DFT results

With r²SCAN+rVV10, we obtain for an N atom (bonded to 3 Si, and to Hf of the surface) of intact adsorbed trisilylamine on amorphous HfO₂ with a surface fluorine density of 6.7 nm⁻² (coverage 0.84 × 10¹⁴ cm⁻²) (remark: one small patch, and a learned potential made the glass; the surface is metastable, as it has a lower form) a shortest N-Si bond distance of 1.78 Å, a maximum N–Si bond length of 1.79 Å, a d(N–Hf_surf) of 2.54 Å and a Δz above the uppermost heavy atom of the adsorbate-free surface of -1.0 Å.
Calculations on a surface N atom (bonded to 2 Si, and to C of the adsorbate; 0.3 Å below the adsorbate-free surface's top heavy atom) beside reacted dicobalt hexacarbonyl tert-butylacetylene (split into C12H9Co2O6 (on N and Si) and H (on N)) on β-Si₃N₄ (0001) surface without adsorbates (coverage 0.67 × 10¹⁴ cm⁻²) with r²SCAN+rVV10 (remark: the surface is metastable, as it has a lower form; other products may be lower) yield a shortest N-Si bond distance of 1.72 Å, a maximum N–Si bond length of 1.75 Å and a substrate–adsorbate bond distance d(N–C) of 1.43 Å.